## Ba4Pt [Cmce, No. 64]
r2SCAN+rVV10 results
resistivity times mean free path along worst axis: 92.9 ×10⁻¹⁶ Ω m²
spin polarisation of current: 5 %

## Al4Au3Ca2Ni [P-4m2, No. 115]
r2SCAN results
resistivity times mean free path along worst axis: 42.4 ×10⁻¹⁶ Ω m²

## MgNbZn6 [P4/mmm]
r2SCAN results
resistivity times mean free path along worst axis: 17.4 ×10⁻¹⁶ Ω m²

## AlNb8 [Fmmm, No. 69]
r2SCAN results
resistivity times mean free path along worst axis: 15.4 ×10⁻¹⁶ Ω m²

## LiNa4Pa3S8 [R-3m, No. 166]
r2SCAN results
resistivity times mean free path along worst axis: 144 ×10⁻¹⁶ Ω m²
spin polarisation of current: 100 %

## B4MgSc [Immm, No. 71]
r2SCAN results
resistivity times mean free path along worst axis: 37.3 ×10⁻¹⁶ Ω m²

## Al12Mg16Pd [Cm, No. 8]
r2SCAN results
resistivity times mean free path along worst axis: 21.0 ×10⁻¹⁶ Ω m²

## Co2RhSe4 [P-1]
r2SCAN results
resistivity times mean free path along worst axis: 98.3 ×10⁻¹⁶ Ω m²

## CuLa4Ni2 [Cc, No. 9]
r2SCAN results
resistivity times mean free path along worst axis: 35.0 ×10⁻¹⁶ Ω m²

## ScW5Mo6 [Immm]
r2SCAN results
resistivity times mean free path along worst axis: 9.03 ×10⁻¹⁶ Ω m²

## La2CrPd3As4 [P-4m2]
r2SCAN results
resistivity times mean free path along worst axis: 58.4 ×10⁻¹⁶ Ω m²
spin polarisation of current: 11 %

## NiScY [P21/m, No. 11]
r2SCAN results
resistivity times mean free path along worst axis: 38.5 ×10⁻¹⁶ Ω m²

## Ga3Pr5 [P4/ncc, No. 130]
r2SCAN results
resistivity times mean free path along worst axis: 55.8 ×10⁻¹⁶ Ω m²
spin polarisation of current: 13 %

## LaRhSb2 [P4/nmm]
r2SCAN+rVV10 results
resistivity times mean free path along worst axis: 35.7 ×10⁻¹⁶ Ω m²
spin polarisation of current: 15 %

## Cu3MnTe2S2 [Cmm2]
r2SCAN results
resistivity times mean free path along worst axis: 61.9 ×10⁻¹⁶ Ω m²
spin polarisation of current: 86 %

## B2FeNb2 [P4/mbm, No. 127]
r2SCAN results
resistivity times mean free path along worst axis: 21.4 ×10⁻¹⁶ Ω m²